Simulation summary

CaZr(BO3)2 (calcium zirconium borate) (R-3) by DFT (r2SCAN) → direction-averaged CLTE at 300 K (full QHA with r2SCAN) 6.0 ×10⁻⁶ K⁻¹, percentage of the positive CTE contribution offset by negative-Grüneisen modes at 300 K (r2SCAN) 7 %, r²SCAN coefficient of thermal expansion along the direction of lowest expansion at 300 K 1.8 ×10⁻⁶ K⁻¹, maximum coefficient of linear thermal expansion in any direction at 300 K (r2SCAN) 14.0 ×10⁻⁶ K⁻¹, spread of the three axial thermal expansion coefficients at 300 K (r2SCAN) 12.2 ×10⁻⁶ K⁻¹, r2SCAN linear CTE along the least expanding axis at 300 K 1.8 ×10⁻⁶ K⁻¹